## IGZO (space group No. 10), complex formed by a Li atom occupying a Zn lattice site and a Sn atom occupying a Ga lattice site (Li(Zn)–Sn(Ga)), Ga and Zn ordered in rows, charge +1, spin 1/2, about C1 symmetry, nucleus: Ga with 5 O at 1.86 to 2.10 Å, 1.98 Å from the atom with the most spin
HSE06 results
e²qQ/h for ⁶⁹Ga: 24.1 MHz
quadrupole asymmetry parameter: 0.49
Voronoi atomic spin population ρ: -0.010 electrons
l = 0 projected spin population in the atom's PAW sphere: -0.004 electrons
PAW-sphere p spin population of the atom: -0.009 electrons
d contribution to the site's PAW-sphere spin magnetisation: -0.001 electrons

## gaseous MgCp2(NH3), name: amminebis(cyclopentadienyl)magnesium
binary-encounter-Bethe (BEB) theory on Hartree-Fock orbitals with an ωB97M-V threshold results
remark: this method missed its lab check
peak electron-impact total ionization cross section (TICS): 28.3 Å²